First-principles data

amorphous In-Ga-Zn oxide (In:Ga:Zn = 1:4:1), O atom (bonded to 1 In and 2 Ga; 3.14 Å from the defect) at an O vacancy (charge +2; the missing O was bonded to 1 In and 3 Ga; nearest metals Ga at 2.1 Å, Ga at 2.2 Å, Ga at 2.3 Å, In at 2.5 Å and Ga at 3.1 Å)
functional: LAK on r2SCAN geometries
remark: such values missed their lab check; a learned potential made the glass; includes a lasting rearrangement of the glass
¹⁷O quadrupolar coupling constant C_Q: 4.76 MHz

amorphous indium gallium zinc oxide with an atomic ratio of In:Ga:Zn = 3:2:1, O atom (bonded to 1 In, 1 Ga and 2 Zn; 3.59 Å from the defect) at an O vacancy (charge 0; the missing O was bonded to 1 In, 2 Ga and 1 Zn; nearest metals Ga at 1.8 Å, In at 1.8 Å, Zn at 2.5 Å, Ga at 2.5 Å and Ga at 3.5 Å)
functional: r²SCAN
remark: such values missed their lab check; a learned potential made the glass; the sign means little, as η is near 1
¹⁷O quadrupolar coupling constant C_Q: 1.87 MHz
η (EFG): 1

amorphous In-Ga oxide (In:Ga = 1:2), O atom (bonded to 2 In and 2 Ga; 3.02 Å from the defect) at interstitial H (charge +1; as a hydroxyl; nearest metals Ga at 2.4 Å, In at 2.6 Å, In at 2.7 Å, In at 3.0 Å and Ga at 3.1 Å)
functional: r²SCAN
remark: such values missed their lab check; a learned potential made the glass
¹⁷O quadrupolar coupling constant C_Q: 3.16 MHz
η (EFG): 0.40